DFT results

[r2SCAN+D3(BJ)] Pt4 S3 Se3 Te2 in P1, #1, Ga on the Pt site (next to 5 S and 1 Se), site fraction 1/8: density of states N(E) averaged over approximately E_F ± 0.4 eV = 0.226 states/eV per atom
[rVV10] Hf3ZrTiSe10 in Cm, sheet, 1 layer: E_vac − E_CBM = 5.38 eV
[PBEsol] Ga4 La1 Pt6 in P-6m2, #187, Hg on the Ga site (9-fold site), site fraction 1/12: density of states N(E) averaged over approximately E_F ± 0.4 eV = 0.408 states/eV per atom
[r2SCAN+SOC] C1 Hf2 N1(100) in P4/nmm, #129, 8.0 Å thick film: density of states N(E) averaged over approximately E_F ± 0.2 eV = 0.372 states/eV per atom
[MS2] NiAl6 in R-3: density of states N(E) averaged over approximately E_F ± 0.4 eV = 0.381 states/eV per atom
[r2SCAN] Cu3 Mo2 O9 in P-1, #2, Br on the O site (site 3 of 9), site fraction 1/18 (remark: doubtful): ΔE_sub = 2.46 eV
[BEEF-vdW] R-phase BFO, Hf on the Fe site, site fraction 1/6 (remark: doubtful: the moment doesn't fit the electron count, so bands are partly filled on this k-mesh): total spin magnetic moment of the cell = 4.376 Bohr magnetons, maximum spin magnetic moment on a single atom = 3.766 Bohr magnetons
[r2SCAN] rock-salt silver monofluoride: density of states N(E) averaged over approximately E_F ± 0.2 eV = 0.510 states/eV per atom, mean Fermi speed = 1.585 10⁵ m/s
[HSE06] Ca5 Se6 Sr1(010) in C2/m, #12, 12.6 Å thick film: E_vac − E_CBM = 2.24 eV
[r2SCAN] BaCaSn in Pnma, (010) surface, 10.5 Å film: valence band maximum below the vacuum level = 2.95 eV
[PBEsol+DMFT] L12 PdCu3, Sb on the Pd site, site fraction 1/8: maximum long-time d-shell magnetic moment in the paramagnetic phase = 0.000 Bohr magnetons, instantaneous d-shell moment (maximum over sites) = 0.591 Bohr magnetons
[r2SCAN+rVV10] Pd4NiAlP in P4/mmm, Zn substituting for Pd, 1 in 16: ΔE_sub = 0.94 eV
[PBEsol] CoNi2AuN in P2/m, C substituting for N, 1 in 6: density of states N(E) averaged over approximately E_F ± 0.4 eV = 1.143 states/eV per atom, spin polarization ratio near the Fermi energy = -39.41 %, total spin magnetic moment of the cell = 10.63 Bohr magnetons, maximum spin magnetic moment on a single atom = 1.272 Bohr magnetons
[r2SCAN] Au2 Cu2 Pd1 Zn2 in C2/m, #12: volume per atom = 14.4 Å^3/atom
[r2SCAN] Ge4 P4 Ru1 in P1, #1: lattice constant a = 5.081 Å, lattice parameter b = 5.782 Å, lattice parameter c = 6.340 Å
[SevenNet-l3i5 (machine-learned potential)] Sb4As2Se2S in C2/m (remark: doubtful: it relaxed to a cell whose proportions differ from the given one's by over 8%): Hill-averaged shear modulus G_H = 8.07 GPa, Hill-averaged Young's modulus = 21.04 GPa, maximum phonon frequency at Γ (simulation cell) = 184.6 1/cm, mixing energy relative to Sb4As2Se3 and Sb4As2S3 in the C2/m structure = 5.842 meV per atom, Hill-averaged Poisson ratio = 0.304, longitudinal sound velocity v_l (polycrystalline) = 2.334 km s⁻¹
[HSE06] As1 Ga2 In2 P3(010) in Cm, #8, 10.1 Å thick film: calculated E_gap = 2.04 eV
[r2SCAN+rVV10] Mo2SSe3 in Pmm2: lattice constant a = 3.272 Å, lattice parameter b = 12.96 Å, lattice parameter c = 5.663 Å
[HSE06] Ca1 Si1 Zn1(11-20) in P6_3/mmc, #194, 8.4 Å thick film: calculated E_gap = 0.72 eV
[MS-B86bl] TiAu4 in I4/m: calculated E_gap = 0.00 eV
[HSE06] copper(II) tantalate (CuTa2O6) in Immm, #71, Li on the Cu site (site 2 of 2), site fraction 1/4 (remark: doubtful): calculated largest E_g near the Fermi energy = 1.718 eV [experiment: undoped CuTa2O6 (phase not stated): band gap 2.4 eV (approximate)]
[r2SCAN] As1 Cs2 K2 Mg4 Sb3 in I4mm, #107: volume per atom = 33.7 Å^3/atom
[OFR2] Ni2SnSb in P-6m2, (11-20) surface, 9.8 Å film: density of states N(E) averaged over approximately E_F ± 0.2 eV = 0.621 states/eV per atom
[HISS] Cu1 Ge2 Mn1 Sr1(100) in I-4m2, #119, 6.3 Å thick film: net magnetization = 0.76 μB per atom